Computed values

vdW-DF2 gives tetragonal yttrium tantalate (I-4m2) (in the unit cell of ScTaO4) a hole conductivity effective mass (directional harmonic mean) of 2.304 m_0. LDA (VWN) gives trigonal yttrium gallium nitride YGaN2 (P3m1) ((0001) plane strained biaxially by -1.2%) (remark: doubtful: it includes the strain energy of another functional's geometry) a strain energy of -1.565 meV/atom. mBJ predicts that trigonal indium gallium nitride InGa2N3 (P3m1) has an electron effective mass of 0.18 m_0. r²SCAN predicts that monoclinic gallium aluminum sulfide GaAlS3 (Cc) ((001) plane strained biaxially by +1.5%) has an a of 11.43 Å, a cell parameter along the b axis of 6.563 Å, a c-axis length of 7.025 Å, a density of 2.859 g/cm^3, an avg. NN distance rNN of 2.235 Å and a shortest center-to-vertex distance in the Al coordination polyhedron of 2.187 Å. PBE gives breathing pyrochlore Cr4CuGaS8 a magnetic moment of 0.85 Bohr magnetons per atom. PBE predicts that orthorhombic intermetallic NaCr2Pd3 (Imma) has a magnetic moment of 0.00 Bohr magnetons per atom. WC gives alpha-WB (I41/amd) (+1.6% biaxial strain in the (001) plane) a density of states within about 0.2 eV of the Fermi energy of 0.310 states/eV per atom. MACE-MPA-0 (machine-learned potential) gives tetragonal barium lead hafnium oxide BaPbHf2O6 (P4/mmm) ((001) plane strained biaxially by -1.5%) a minimum optical phonon frequency ω_min at the Γ point (imaginary modes negative) of -74.07 cm^-1. PET-OMAD-S (machine-learned potential) gives orthorhombic BrCsGeI2 (Pmmm) ((001) plane strained biaxially by +2%) a strain energy of 3.795 meV/atom and a mean in-plane stress σ∥ (positive = tensile) of 0.783 GPa. PBEsol predicts that monoclinic intermetallic Au2PdInSn4 (P2/m) ((001) plane strained biaxially by -0.75%) has a cell volume per atom of 23.1 A^3/atom. LDA gives In2NAs (R3m) a density of states within about 0.2 eV of the Fermi energy of 0.177 states/eV per atom and a mean magnitude of the group velocity on the Fermi surface of 3.902 10⁵ m/s. LDA (VWN) gives hcp hafnium (P6_3/mmc) a product of resistivity and electron mean free path in the ab plane of 15.10 10⁻¹⁶ Ω m² and a ρλ along the c-axis of 11.44 10⁻¹⁶ Ω m². r²SCAN predicts that monoclinic scandium aluminate (Cm) has a static k value of 18.0. PBE predicts that YGaAl2O6 (R32) (R3 order with 75% unlike pairs) has a cell volume per atom of 10.5 A^3/atom. BLYP predicts that MnFePtNi5 (P4/mmm) has a magnetic moment of 1.23 Bohr magnetons per atom. r²SCAN+rVV10 predicts that cubic gallium phosphide Ga4P (P-43m) has a computed energy band gap of 0.00 eV.